HSE06 hybrid DFT predicts that interstitial O in Ga2GeO5 (Cmcm) has a (3+/2+) charge transition level above the VBM of 0.62 eV, a (3+/2+) charge transition level below the CBM of 3.92 eV, a (2+/+) charge transition level above the VBM of 1.38 eV, a (2+/+) charge transition level below the CBM of 3.17 eV, a (+/0) charge transition level above the VBM of 1.90 eV and a donor ionization energy (+/0) of 2.64 eV.
r2SCAN+rVV10 predicts that ZrIn2F6 (110) (C2/m) (terminated by In over F) has a surface energy of 0.2 J m-2.
r2SCAN with HSE06 band edges predicts that a native sulfur interstitial in Sc2S3 (C2/m) has a 0–0 transition energy for electron capture starting from charge state +1 of 1.63 eV, a reorganisation energy λ for electron capture by a centre of charge +1 of 0.42 eV, a mean phonon energy ħω for electron capture at q = +1 of 31 meV, a S (Huang–Rhys, lower bound) for e⁻ capture at q = +1 of 13.6, a classical ΔE_b for nonradiative electron capture at charge +1 of 0.86 eV and a free-to-bound emission peak (radiative electron capture, initial q = +1) of 1.21 eV.
r2SCAN+rVV10 gives In2CaAs2 (10-11) (R-3m) (terminated by half a layer of Ca over As) a surface relaxation Δz of the outer Ca atoms (relative to the slab center, outward positive) of -0.23 Å.
r2SCAN meta-GGA gives a disordered solid solution of Ir1.5Al2.5C3 (R-3m) (remark: The cell didn't keep the structure that is given, since its atoms lie 0.32 Å (rms) from their sites, so its values are those of a distorted form) a mixing enthalpy of 141.9 meV per atom, a mixing enthalpy interaction parameter of 1.059 eV per shared site, a total spin moment per atom of 0.00 μ_B/atom, a density of 7.74 g/cm3 and a deviation from Vegard's law, (V − V_Vegard)/V_Vegard of 1.7 %.
r2SCAN+rVV10 with HSE06 band edges gives a copper antisite on the niobium site in sulvanite NbCu3Te4 a no. of unpaired e⁻ (charge +1) of 1 and a no. of unpaired e⁻ (charge -2) of 2.
r2SCAN meta-GGA gives B2 AuHo (100) (terminated by half a layer of Au over Ho) a work function of 4.1 eV.
r2SCAN with HSE06 band edges gives sodium at the calcium position in CaO (remark: further charges may be stable) a no. of unpaired e⁻ (charge 0) of 1 and a no. of unpaired e⁻ (charge -1) of 0.00.
r2SCAN with HSE06 band edges predicts that Cl on O's site in Lu(SeO3)F (P21/m) (site 2e at 0.08 0.25 0.47) has a full width at half maximum of the emission band at room temperature for electron capture at charge +1 of 0.81 eV.
r2SCAN meta-GGA predicts that SrIrPtSn2 (P4/nmm) has a volume of 23 Å3/atom.
r2SCAN+rVV10 gives SnSbSe3 (R3m) a theoretical single-layer band gap of 0.00 eV.
r2SCAN on a learned potential's paths gives migration of the lutetium vacancy in fergusonite NbLuO4 (ion charge: 3, path: the easiest) a migration barrier E_m of 3.31 eV.
HSE06 hybrid DFT predicts that Pt vacancy in Ba4PtTi2O10 (Cmce) has a (3-/4-) charge transition level above the VBM of 1.07 eV and a (3-/4-) charge transition level below the CBM of 2.64 eV.
HSE06 hybrid DFT gives Sn2AgYS4 (100) (P2/m) (terminated by half a layer of YSn over 2 S, from the bulk band edges) an IP of 4.3 eV.
r2SCAN meta-GGA gives Ga5Ba6O (0001) (R-3c) (terminated by half a layer of O over Ga) an average surface stress (f_xx + f_yy)/2 (positive in tension) of -0.1 N/m.
PBE0 gives a vacancy on the hafnium sublattice neighboring titanium at the hafnium position in zircon-type HfSiO4 (remark: the host may rearrange around Ti_Hf–v_Hf(+2); the host may rearrange around v_Hf(+2)) a pair binding energy ((Ti_Hf-V_Hf)^{••} from Ti_Hf^{×} + V_Hf^{••}, > 0 is attractive) of 0.71 eV.
r2SCAN+rVV10 gives the (20-1) surface of La6Ir2Te3Se (C2/m) (ending in half a plane of Te over Te and 3 La) a surface relaxation Δz of the outer Te atoms (relative to the slab center, outward positive) of -0.03 Å.
r2SCAN meta-GGA gives a dilute Ti solute in Sn3Ge (P-4m2) (remark: it replaces Sn) a dissolution energy at saturation of 2.48 eV and a relaxation volume ΔV_rel of -9.0 Å³ per solute atom.
r2SCAN with HSE06 band edges predicts that a niobium antisite on the copper site in NbCu3Se2S2 (Cmm2) (site 2a at 0 0 0) has a no. of unpaired e⁻ (charge +2) of 0.00, a no. of unpaired e⁻ (charge +1) of 1 and a no. of unpaired e⁻ (charge -1) of 1.
r2SCAN+U predicts that a neutral vacancy on the oxygen sublattice in triple perovskite Nb2CoBa3O9 (site 6i at 0.17 0.83 0.68, O-rich) has a defect formation enthalpy ΔH_f of 6.0 eV.
r2SCAN meta-GGA gives a dilute In solute in α-Ta2C (P-3m1) (remark: it replaces Ta) a dissolution energy at saturation of 2.68 eV and a relaxation volume ΔV_rel of 3.3 Å³ per solute atom.
r2SCAN meta-GGA predicts that Rh2NdSi2 (001) (I4/mmm) (terminated by half a layer of Nd over Si) has a work function of 2.5 eV.
r2SCAN meta-GGA predicts that the (120) surface of LiB6C (Amm2) (ending in LiB over 2 B, from the bulk band edges) has an electron affinity (EA) of 3.8 eV.
r2SCAN with HSE06 band edges gives oxygen at the phosphorus position in luzonite-type In0.25Ga0.75P a (+/-) charge transition level above the VBM of 1.10 eV and a (+/-) charge transition level below the CBM of 0.94 eV.